Calculated properties

According to VASP (PBEsol), CuInSe2–30% CuGaSe2 solid solution with 10^17 cm⁻³ Zn doping, grown at 350 °C (Cu share 1, anion share 1) has an acceptor ionization energy of 0.0393 eV and a solute supersaturation Δμ of -0.511 eV. At the DFT (PBE) level, NiCuSb2 in P-3m1, #164 shows a theoretical density of 8.08 g/cm3, a decomposition energy ΔEd (compound minus competing phases) of 5 meV/atom, a cohesive energy per atom of 3.56 eV/atom and a DOS at the Fermi level of 0.39 per eV per atom. According to our DFT code (PBE), Cu3Ga/Cu(111) (ε = −1%, T = 150 °C, p = 10000 Pa) (remark: counted from water less hydrogen) has a ΔE(O*) of 1.20 eV. According to r2SCAN meta-GGA, the helium interstitial (He_i) in diopside (CaMgSi2O6) in C2/c, #15 has a binding energy of a single interstitial He atom of -1.24 eV, an excess volume of the cell with one added He atom over the pristine cell of 7.8 Å³ and a change in total magnetic moment of the cell on adding one He atom of 0.00 μB. According to r2SCAN meta-GGA, ZnGe4AsF in Pmma, #51 has an enthalpy of formation of -0.59 eV/atom. At the r2SCAN+rVV10 level, NaSbClF5 in P1, #1 shows a theoretical density of 3.45 g/cm3, a decomposition energy ΔEd (compound minus competing phases) of 12 meV/atom and a cohesive energy per atom of 3.71 eV/atom. According to r2SCAN+rVV10, Si2Se3F2 in Pmn2_1, #31 has an enthalpy of formation of -1.45 eV/atom. According to HSE06 hybrid DFT, Rb2PoI6 in Fm-3m, #225 has a calculated direct gap Eg^dir of 2.45 eV.